Computed values

We ran r2SCAN+rVV10 on In<sub>2</sub>AsP (space group I-42d) and found that its B<sub>0</sub> is 65 GPa.
When Ba<sub>2</sub>Ni<sub>2</sub>Ga<sub>3</sub> (space group C2/m) is calculated with r2SCAN, the Ni quadrupolar coupling magnitude is 10.1 MHz and the position of the highest-frequency peak in the nickel NQR spectrum is 5.75 MHz.
We ran r2SCAN+U on Fe<sub>3</sub>Sb(PO<sub>4</sub>)<sub>6</sub> (space group R3) and found that its P–O nearest-neighbor distance is 1.51 Å, its Sb–O nearest-neighbor distance is 1.95 Å and its Fe–O nearest-neighbor distance is 1.96 Å.
We ran r2SCAN on SrCu6Sb2 (space group P4/mmm) and found that its Cu–Cu nearest-neighbor distance is 2.50 Å, its Cu–Sb nearest-neighbor distance is 2.60 Å and its Sr–Sb nearest-neighbor distance is 3.47 Å.
When PbCdI2Br2 (space group C2/m) is calculated with r2SCAN+rVV10, the Cd–Br nearest-neighbor distance is 2.83 Å, the Cd–I nearest-neighbor distance is 2.99 Å and the Pb–Br nearest-neighbor distance is 3.03 Å.
When Cs3KNp2Se6 (space group C2/m) is calculated with r2SCAN+rVV10, the density-of-states mass of conduction electrons is 14 m_e, the conduction band effective density of states N<sub>c</sub> at 300 K is 1.4e+21 cm⁻³, the energy of the next same-spin conduction band above the lowest conduction band is 0.10 eV, the hole effective mass is 1.9 m_e, the hole DOS effective mass is 2.1 m_e and the N<sub>v</sub> at 300 K is 7.9e+19 cm⁻³.
We ran r2SCAN shifted to the HSE06 gap + SOC on Cs<sub>3</sub>Bi(PO<sub>4</sub>)<sub>2</sub> (space group P-3m1) and found that its optical absorption edge at 1 μm⁻¹ (direct transitions only) is 4.57 eV, its computed E<sub>onset</sub> − E<sub>g</sub> is 0.26 eV, its optical absorption edge at 10 μm⁻¹ (direct transitions only) is 5.00 eV, its coefficient of direct absorption for 589 nm light is 0.00 per μm and its ideal solar cell efficiency for a 0.5 μm thick absorber with direct absorption only is 0.0 %.
When C<sub>9</sub>H<sub>6</sub>N<sub>2</sub>O<sub>2</sub>S (space group P-1) is calculated with r2SCAN+rVV10 shifted to the HSE06 gap, the computed E<sub>onset</sub> − E<sub>g</sub> is 0.06 eV, the optical absorption edge at 10 μm⁻¹ (direct transitions only) is 3.08 eV, the coefficient of direct absorption for 589 nm light is 0.00 per μm and the ideal solar cell efficiency for a 0.5 μm thick absorber with direct absorption only is 4.4 %.
When NaPbP<sub>3</sub>O<sub>9</sub> (space group P-1) is calculated with r2SCAN, the O 2p orbital occupancy per atom is 5.0 and the DOS-weighted average of E − E<sub>VBM</sub> over occupied O 2p states is -3.08 eV.
When Na<sub>4</sub>Ca<sub>2</sub>SnP<sub>4</sub> (space group Cc) is calculated with r2SCAN+rVV10, the average net Bader charge per Na atom is 0.82 e, the average net Bader charge per Ca atom is 1.43 e, the average net Bader charge per Sn atom is 0.79 e and the average net Bader charge per P atom is -1.73 e.
We ran r2SCAN on CoNiZnAl (space group F-43m) and found that its formation enthalpy is -0.4 eV/atom.
We ran r2SCAN on Ti<sub>2</sub>Mo (space group C2/m) and found that its 11 component of the elastic stiffness tensor in Voigt notation is 261 GPa, its 12 component of the elastic stiffness tensor in Voigt notation is 111 GPa, its 13 component of the elastic stiffness tensor in Voigt notation is 93.2 GPa, its 22 component of the elastic stiffness tensor in Voigt notation is 228 GPa, its 23 component of the elastic stiffness tensor in Voigt notation is 115 GPa and its 33 component of the elastic stiffness tensor in Voigt notation is 229 GPa.